Within DD-r2SCAN, a vacancy of Si in 4H-SiC (P63mc) (on the quasi-cubic site of Si, net spin 2 μB at charge -2 and 1 μB at charge -3) (remark: such barriers missed their lab check, and real ones can be far lower) is found to have an E$_b$ (Marcus), electron capture, q = -2 of 0.05 eV.
Within hybrid DFT (HSE06), C at an interstitial site (C$_{\mathrm{i}}$) in monoclinic HfO$_2$ (net spin moment: 1 μB for charge -3, 0 μB for charge -4, metastable defect configuration for charge -3) (remark: one charge is never the lowest (negative U); the same atoms are lower as another defect; the host also self-traps holes; such barriers missed their lab check, and real ones can be far lower) is found to have a Marcus barrier for hole capture in charge state -4 of 1.31 eV.
Within hybrid DFT (HSE06), H at an interstitial site adjacent to Fe at an interstitial site (H$_{\mathrm{i}}$–Fe$_{\mathrm{i}}$) in Si-I (net spin moment: 2 μB for charge +1, 3 μB for charge 0, metastable defect configuration for charge 0) (remark: other motions may carry the capture; one vibration describes it poorly; from an extrapolated curve; such barriers missed their lab check, and real ones can be far lower) is found to have a Marcus barrier for hole capture in charge state 0 of 0.03 eV.
As on Si's site in α-quartz SiO2 (P3221) (net spin 0 μB at charge +1 and 1 μB at charge 0) was studied in hybrid DFT (HSE06) (remark: one charge is never the lowest (negative U); other motions may carry the capture; such barriers missed their lab check, and real ones can be far lower), where its E$_b$ (Marcus), electron capture, q = +1 equals 0.05 eV.
Within DD-r2SCAN, interstitial Ir in β-Si3N4 (P63/m) (net spin 2 μB at charge +1 and 1 μB at charge 0) (remark: other motions may carry the capture; such barriers missed their lab check, and real ones can be far lower) is found to have an E$_b$ (Marcus), electron capture, q = +1 of 0.54 eV.
Within HISS, Ru at an interstitial site (Ru$_{\mathrm{i}}$) in sapphire (Al$_2$O$_3$) (total magnetic moment 2 μB for q = 0 and 1 μB for q = -1) (remark: the spin is unsure; a lower electronic state was found; one charge is never the lowest (negative U); one vibration describes it poorly; from an extrapolated curve; such barriers missed their lab check, and real ones can be far lower) is found to have an E$_b$ (Marcus), electron capture, q = 0 of 0.11 eV and a Marcus barrier for hole capture in charge state -1 of 1.77 eV.
A Ga vacancy defect (VGa) in monoclinic Ga$_2$O$_3$ (at the Ga site with 4 O neighbors (average distance 1.84 Å), spin moment 1 μB in the -2 charge state and 0 μB in the -3 charge state, with the -3 charge state in a metastable structure) was studied in hybrid DFT (HSE06) (remark: one charge is never the lowest (negative U); an unsure charge correction; the host also self-traps holes; such barriers missed their lab check, and real ones can be far lower), where its Marcus barrier for hole capture in charge state -3 equals 0.22 eV.
Within hybrid DFT (HSE06), F at an interstitial site (F$_{\mathrm{i}}$) in wurtzite GaN (total magnetic moment 1 μB for q = 0 and 0 μB for q = -1) (remark: one charge is never the lowest (negative U); from an extrapolated curve; such barriers missed their lab check, and real ones can be far lower) is found to have an E$_b$ (Marcus), electron capture, q = 0 of 0.11 eV, a classical hole capture barrier at charge -1 from the configuration coordinate diagram of 0.16 eV and a Marcus barrier for hole capture in charge state -1 of 0.15 eV.
Mn on Si's site in zinc-blende SiGe (F-43m) (an ordered alloy, net spin 2 μB at charge +1 and 3 μB at charge 0) was studied in HISS (remark: may be a broken-symmetry spin state; such barriers missed their lab check, and real ones can be far lower), where its E$_b$ (Marcus), electron capture, q = +1 equals 2.40 eV and its Marcus barrier for hole capture in charge state 0 equals 0.01 eV.
An In vacancy defect (VIn) in ZnGaInO$_4$ (P2/m) (cations ordered, In site, first shell of 6 O with mean distance 2.19 Å, m$_{tot}$ = 1 μB at q = 0 and 2 μB at q = -1, metastable (not lowest-energy) state at q = 0) was studied in hybrid DFT (HSE06) (remark: may be a broken-symmetry spin state; one charge is never the lowest (negative U); other motions may carry the capture; the carrier changes its orbital on the way; from an extrapolated curve; such barriers missed their lab check, and real ones can be far lower), where its E$_b$ (Marcus), electron capture, q = 0 equals 0.31 eV.